Calculated properties

Formula & Space group & System & Theory & Remark & net spin magnetisation per cell [μB] & Maximum local spin moment [μB] \\
\hline
rhombohedral ordered Mg0.5Cd0.5Te & R3m & vanadium-on-cadmium substitution, +0.75% (0001) biaxial strain ({111} of the parent cubic lattice), 14.3% V-doped & DFT-PBE & - & 3 & 2.378 \\
SnSi4C5 & Cm & neutral C vacancy (site 1 of 5), 30-atom cell & DFT-PBEsol & doubtful: the moment doesn't fit the electron count, so bands are partly filled on this k-mesh & 1.333 & 0.146 \\
gamma-trigermanium tetranitride & - & carbon-on-nitrogen substitution, 1/16 substitution & DFT-PBE & doubtful & 0.500 & 0.129 \\
orthorhombic ditantalum pentoxide (Ta2O5) & Cmmm & chlorine-on-oxygen substitution (site 1 of 3), x_Cl = 5% & DFT (r2SCAN) & doubtful: the moment doesn't fit the electron count, so bands are partly filled on this k-mesh & 0.874 & 0.276 \\